| Compound | Symmetry | Case | Functional | Remark | Result |
|---|---|---|---|---|---|
| amorphous 3:1:2 indium-gallium-zinc oxide | - | O atom (neighbours In at 2.09 Å (which has 5 O), In at 2.16 Å (6 O), In at 2.19 Å (6 O); 3.59 Å from the defect) at an O vacancy (charge +2; the missing O was bonded to 2 In and 1 Ga; nearest metals Ga at 2.4 Å, In at 2.6 Å, Ga at 3.2 Å, In at 3.3 Å and Zn at 3.4 Å) | HSE06 ΔSCF on r²SCAN geometries | not checked against measurements; a learned potential made the glass; without the cell's charged background, about 0.2 eV higher per unit of positive charge | core-level O 1s binding-energy shift (relative to its element's mean in the defect-free film) -0.12 eV |
| O vacancy near the amorphous Al2O3/amorphous InGaZn4O7 interface | - | 0.7 Å into the amorphous Al2O3 from interface 1, total charge +1, reaction: H in the O vacancy → the vacancy + H on a nearby anion | r²SCAN + harmonic transition-state theory | one path at one site in one model; only H's modes are counted; no tunnelling; not checked against measurements | kinetic isotope effect on the forward rate, hydrogen over deuterium (at 125 °C) 1.9; kinetic isotope effect on the forward rate, hydrogen over deuterium (at 400 °C) 1.6 |
| aniline adsorbed on fluorinated anatase TiO2(101), with 5.2 terminal F and 5.2 bridging F per nm² | - | coverage 0.86 per nm², intact | r²SCAN+rVV10 | the gap nearly closes, so it's sensitive to the cell and method | net Bader charge on the adsorbate 0.64 e; vacuum level shift on adsorption -1.62 eV; magnitude of the adsorbate's Hirshfeld spin moment 0.66 μB |
| wurtzite GaN | - | Fe_Ga | r²SCAN | - | local moment on the Fe atom (charge 0, in its PAW sphere) 3.89 μB; local moment on the Fe atom (charge -1, in its PAW sphere) 3.42 μB |
| diamond cubic Si | - | Pt_Si, charge +1, 1 unpaired electron, no free-carrier scattering, 1e20 defects/cm³ | r²SCAN + T-matrix and Boltzmann transport | this method missed its lab check on dopants that give free carriers; leaves out scattering by the defect's spin or reorientation; rough, as its electronic state depends on the k-points | lattice thermal conductivity at 300 K (free paths limited by boundaries to 20 nm) 11.9 W/(m K); lattice thermal conductivity at 300 K (free paths limited by boundaries to 100 nm) 20.2 W/(m K); lattice thermal conductivity at 300 K (free paths limited by boundaries to 1000 nm) 26.5 W/(m K) |
| bare Mo(110) surface | - | reaction [C4H10O3P]* + Ru(tmm)(CO)3 → [C4H10O3P]Ru(tmm)(CO)2* + CO (Ru(tmm)(CO)3 = tricarbonyl(trimethylenemethane)ruthenium) at a full inhibitor layer of butylphosphonic acid (bound by BuPO3H2 → PC4H10O3* + ½ H2; 5.9 per nm²), less one molecule per cell,, 1.54 nm² cell, gas at 10 Pa | transition-state theory on r²SCAN+rVV10 | not checked against measurements; from a constrained structure, not a true saddle; the reference layer relaxed to a lower form; with estimated vibrations | Arrhenius activation energy of the reaction from the adsorbed state (250 °C) 5.06 eV; log10 of the prefactor of the reaction from the adsorbed state in s⁻¹ (250 °C) 10.8; log10 of the rate constant of the reaction from the adsorbed state in s⁻¹ (250 °C) -38.0; log10 of the reaction probability per collision (250 °C) -52.8 |
| O-site vacancy in amorphous quaternary In–Ga–Zn–O, In:Ga:Zn = 1:4:1 | - | - | DD-PBE0 + transition-state theory with r²SCAN prefactors | a learned potential made the glass; not checked against measurements | standard deviation over samples of the activation energy of the defect's diffusivity (charge +2, 100 to 400 °C) 0.36 eV |
| gas-phase reaction Lu(NEtMe)3 → LuH(NEtMe)2 + MeN=CHMe | - | - | transition-state theory on PBE0-D3(BJ) | not checked against measurements; the saddle lies below the separated products | log10 of the high-pressure rate constant in s⁻¹ (200 °C) 0.1; log10 of the high-pressure rate constant in s⁻¹ (300 °C) 3.7; log10 of the high-pressure rate constant in s⁻¹ (400 °C) 6.3 |
| low-density amorphous InGaZnO4 (5.24 g/cm³) | - | O atom (neighbours Zn at 1.90 Å (which has 3 O), Ga at 1.96 Å (5 O), In at 2.23 Å (5 O), In at 2.49 Å (5 O); 3.26 Å from the defect) at an O vacancy (charge +2; the missing O was bonded to 1 Ga and 2 Zn; nearest metals Zn at 2.1 Å, Zn at 3.1 Å, Zn at 3.3 Å, Zn at 3.4 Å and In at 3.4 Å) | r²SCAN with half a core hole | such values missed their lab check; a learned potential made the glass; includes a lasting rearrangement of the glass | shift of the onset of the O K-edge absorption (relative to the same atom without the defect) -0.51 eV; shift of the centroid of the O K-edge absorption (relative to the same atom without the defect) -0.25 eV |
| shorted metal-ferroelectric-metal structure of Pca2_1 Hf0.5Zr0.5O2(111) with Ru(0001) as top and bottom electrodes | - | 6 cation planes thick, ordered alloy, hcp Ru strained to fit the film, abrupt single-domain model, polarization counted from cubic fluorite, with 1 O added for each outermost cation at its top interface, polarized toward the top interface, planes counted from the interface that the polarization points away from | r²SCAN+rVV10 | not checked against measurements | out-of-plane polar cation-anion offset in cation plane 1 0.18 Å; out-of-plane polar cation-anion offset in cation plane 2 0.21 Å; out-of-plane polar cation-anion offset in cation plane 3 0.20 Å; out-of-plane polar cation-anion offset in cation plane 4 0.20 Å; out-of-plane polar cation-anion offset in cation plane 5 0.19 Å; out-of-plane polar cation-anion offset in cation plane 6 0.20 Å |
| 3C-SiC | F-43m | H_i, 3C polytype, charge 0, spin 1/2, about Cs symmetry, nucleus: C with 4 Si at 1.89 Å, 5.11 Å from the atom with the most spin | PBEsol on HSE06 geometries | this charge is never the stable one; the cell is far too small for this state | isotropic ¹³C hyperfine coupling a 20.4 MHz; axial ¹³C hyperfine coupling b (A∥ = a + 2b) 0.04 MHz; net spin on the atom (in its Voronoi cell) 0.004 electrons |
| Ir | Fm-3m | N atoms dispersed at random in the lattice interstices, 5.8 per 100 lattice sites | GGA-PBEsol | - | density of states at the Fermi level 0.92 states/(eV atom) |